Calculated properties

Calculations on hole-type charge carriers in lithium indium oxide (LiInO₂) in I4₁/amd with r2SCAN + spin-orbit coupling yield a Seebeck coefficient at 900 K and a carrier concentration of 1e+18 cm⁻³ of 842 uV/K, a Seebeck coefficient at 900 K and a carrier concentration of 1e+19 cm⁻³ of 644 uV/K, a Seebeck coefficient at 900 K and a carrier concentration of 1e+20 cm⁻³ of 447 uV/K and a Seebeck coefficient at 900 K and a carrier concentration of 1e+21 cm⁻³ of 258 uV/K.

Calculations on calcium indium titanium oxide (CaIn₂TiO₆) in R3 with DFT (r2SCAN) yield an rms vibrational amplitude of calcium in the c direction at 298 K of 0.085 Å, a √⟨u_⊥c²⟩ of Ca at 298 K of 0.076 Å, an rms vibrational amplitude of indium in the c direction at 298 K of 0.073 Å, a √⟨u_⊥c²⟩ of In at 298 K of 0.067 Å, an rms vibrational amplitude of titanium in the c direction at 298 K of 0.070 Å and a √⟨u_⊥c²⟩ of Ti at 298 K of 0.067 Å.